Simulation summary

crystal, symmetry, system, theory, remark, result
TiAl3 (211) surface, I4/mmm, "outer planes as cut: Ti/Al/Al/Al at depths of 0.0/0.4/0.8/1.3 Å, axes: 3.8 × 3.8 × 8.6 Å", rev-vdW-DF2, not checked against measurements, work function 3.81 eV
bare Cu(111), -, "reaction HfCp(OMe)3 → C8H13HfO3* + H* (by C-H scission; HfCp(OMe)3 = (cyclopentadienyl)trimethoxohafnium), 0.88 nm² cell, gas at 10 Pa", transition-state theory on rev-vdW-DF2//r2SCAN+rVV10, this method missed its lab check on sticking probabilities; crowded by its periodic images; with estimated vibrations, "Arrhenius activation energy for reaction from the adsorbed state (250 °C) 1.17 eV; log10 of the first-order rate constant for reaction of the adsorbed species, in s⁻¹, at 250 °C 1.0; log10 kr (reverse reaction, kr in s⁻¹) at 250 °C 3.8; log10 of the reactive sticking probability at 250 °C -12.0"
Ag, Fm-3m, [110] tensile deformation with full transverse and shear relaxation, r²SCAN, -, true stress at 8.8% tensile strain 2.64 GPa; true stress at 10% tensile strain 2.42 GPa
native copper oxide modeled as Cu2O(100) with 5.6 bridging OH nm⁻², -, "reaction Mo(NtBu)2(NMe2)2 → Mo(NtBu)2(NMe2)* + NMe2* (with further changes of bonds; Mo(NtBu)2(NMe2)2 = bis(tert-butylimido)bis(dimethylamido)molybdenum), 10 Pa gas pressure, 1.43 nm² cell", transition-state theory on HSE06-D3(BJ)//r2SCAN+rVV10, "r2SCAN+rVV10 missed its lab check on sticking probabilities; a lower path may exist; other bonds change too; the product can fall back, so it assumes a further step that takes 1 s; with estimated vibrations", "log10 of the net rate per site in s⁻¹ at 150 °C, for this reaction in the absence of competing ones -1.5; log10 of the net rate per site in s⁻¹ at 250 °C, for this reaction in the absence of competing ones -2.3; log10 of the net rate per site in s⁻¹ at 350 °C, for this reaction in the absence of competing ones -4.0; log10 of the net rate per site in s⁻¹ at 450 °C, for this reaction in the absence of competing ones -6.1"
second intermediate in the aqueous cleavage of the Si-O bond of Si(OH)3-OCH3 (a cluster model of deposited SiO2) by HF, -, "3 further explicit waters, etchant at 1 mol/L, associative path; at this point: adduct", B3LYP-D4/C-PCM, -, Si(central)–O(leaving) bond length 1.879 Å; interatomic distance between Si and F in the new bond 1.706 Å; angle between the newly formed bond and the leaving-group bond 179 degrees
the reaction SiHOH* → OH* + SiH* on Si-terminated Mo5Si3(110), -, -, rev-vdW-DF2, not checked against measurements, ΔE_rxn (species adsorbed separately) 0.07 eV
TiBaO3, P4mm, "tetragonal perovskite structure, in tension along [110], other stresses relaxed", r²SCAN, "in r2SCAN the structure is unstable, or nearly so, even before it's strained", "ε_trans (⊥ load, ⊥ [001]) at ε_axial = +30% 0.8 %; ε_trans (⊥ load, ⊥ [001]) at ε_axial = +32.5% 1.1 %; ε_trans (⊥ load, ⊥ [001]) at ε_axial = +35% 1.3 %; ε_trans (⊥ load, ⊥ [001]) at ε_axial = +37.5% 1.5 %; ε_trans (⊥ load, ⊥ [001]) at ε_axial = +40% 1.7 %; ε_trans (⊥ load, ⊥ [001]) at ε_axial = +42.5% 1.9 %"
"dried amorphous SiO2 surface with strained, exposed Si and a free OH density of 1.4 nm⁻²", -, "F atom (bonded to B; one of 3 alike) of intact adsorbed BF3, at a coverage of 0.69/nm²", r2SCAN ΔSCF on r2SCAN+rVV10 geometries, "not checked against measurements; one small patch, and a learned potential made the glass; the surface is metastable, as it has a lower form; at best metastable, as a reacted form is lower", "F 1s CLS vs. B-bonded F in gas-phase BF3 -3.51 eV; F 1s binding-energy shift excluding final-state relaxation, relative to F bound to B in gaseous BF3 -2.13 eV; final-state contribution to the F 1s core-level shift relative to F bonded to B in gas-phase BF3 -1.38 eV"
the aqueous cleavage of the Ge-Si bond of GeH2(SiH3)-SiH3 (a cluster model of SiGe) by HF with acetic acid, -, "3 further explicit waters, etchant at 1 mol/L, its parts already together, direct path with no adduct", LC-ωPBE-D3(BJ)/SMD//B3LYP-D4, this method missed its lab check; the change with temperature is unreliable; ωB97M-V's barriers for Ge and SiGe are far above those from measured etch rates, log10(k_Eyring/s⁻¹) per bond at 80 °C with 1 mol/L pre-associated etchant -14.1
wurtzite-type AlN with strontium substituted on 12.5% and zirconium on 12.5% of the cation sites, -, "stress-free, Al36Sr6Zr6N48 SQS supercell, one configuration", r²SCAN, -, piezoelectrically stiffened longitudinal sound velocity along the c axis 8.37 km s⁻¹
gas-phase dissociative ionization e⁻ + i-C3F7CN → i-C3F7 + CN⁺ + 2 e⁻, -, parent molecule: heptafluoroisobutyronitrile, ωB97M-V//ωB97X-D3(BJ), -, thermochemical reaction threshold ΔE(0 K) 18.75 eV
bare (100) face of TiN, -, "reaction [C2H2N3]* + Ru(tmm)(CO)3 → [C2H2N3]Ru(tmm)(CO)2* + CO (Ru(tmm)(CO)3 = tricarbonyl(trimethylenemethane)ruthenium) at a full inhibitor layer of 1,2,4-triazole (bound by triazole → C2H2N3* + ½ H2; 5.6 per nm²), less one molecule per cell,, 10 Pa gas pressure, 1.78 nm² cell", transition-state theory on optB88-vdW//r2SCAN+rVV10, not checked against measurements; its electronic state is in doubt; with estimated vibrations, "Arrhenius activation energy for reaction from the adsorbed state (250 °C) 1.45 eV; log10 of the first-order rate constant for reaction of the adsorbed species, in s⁻¹, at 250 °C -2.7; log10 kr (reverse reaction, kr in s⁻¹) at 250 °C 8.1; log10 of the reactive sticking probability at 250 °C -11.5"
CdCoLa4, F-43m, r2SCAN-optimized geometry, r²SCAN, -, ρλ at constant λ 44.2 ×10⁻¹⁶ Ω m²
amorphous InGaZnO4 cooled from the melt at 3 K/ps, -, "O atom (bonded to 1 In and 2 Ga; 3.35 Å from the defect) at an O vacancy (charge 0; the missing O was bonded to 3 In and 1 Zn; nearest metals Zn at 1.7 Å, In at 1.8 Å, In at 2.6 Å, In at 3.1 Å and In at 3.3 Å)", LAK on r2SCAN geometries, such values missed their lab check; a learned potential made the glass, ¹⁷O C_Q 3.78 MHz
a-In-Zn-O (cation ratio In:Zn = 1:3), -, "O atom (of a hydroxyl; neighbours Zn at 1.98 Å (which has 4 O), Zn at 2.05 Å (4 O), Zn at 2.21 Å (4 O); H at 0.969 Å; 0.97 Å from the defect) at interstitial H (charge +1; as a hydroxyl; nearest metals Zn at 2.4 Å, Zn at 2.4 Å, Zn at 2.5 Å, Zn at 2.9 Å and Zn at 2.9 Å)", LAK with a full core hole on r2SCAN geometries, such values missed their lab check; a learned potential made the glass, O K-edge XAS onset shift vs. the same atom in the defect-free structure 1.80 eV; O K-edge XAS centroid shift vs. the same atom in the defect-free structure 0.43 eV
interstitial N at the coincidence interface of Al3Sc(111) with N-terminated TiN(111), -, "one solute atom per 0.87 nm², matched at 1:4 surface cells, rotated by 0°, TiN strained by -3.4% and -3.4%", r²SCAN, "not checked against measurements; an idealized interface, with no sites tried inside the TiN; the conductor would break within itself first", interstitial-solute segregation energy to the TiN fracture surface from bulk Al3Sc (negative for favorable segregation) 0.89 eV